1. Pd6PH3 (P4mm): DFT-r2SCAN shear modulus μ 46 GPa, Young's modulus 127 GPa
2. AuCsGe2Cl6 (Pa-3, No. 205): DFT-r2SCAN shear modulus μ 4 GPa, Young's modulus 11 GPa